First-principles data

crystal; system; functional; remark; gallium-71 quadrupolar coupling C_Q [MHz]
amorphous InGaZnO4 with a low mass density of 5.24 g cm⁻³; Ga atom (bonded to 4 O at 1.81 to 1.88 Å) (the 3rd highest in coupling of 4 such), quenched sample no. 3, free of defects; HSE06 on r2SCAN geometries; "such values missed their lab check; a learned potential made the glass"; -12.4